DFT results

gallium oxide Ga2O3 (space group C2/m, no. 12), β-gallia-type structure, axes b < c < a, β = 104°, in tension along [10-1], other stresses relaxed by r2SCAN (remark: past the first instability in r2SCAN) → shortest Ga-O distance (among the unstrained crystal's neighbours, at the highest stress) 1.85 Å, longest Ga-O distance (among the unstrained crystal's neighbours, at the highest stress) 2.28 Å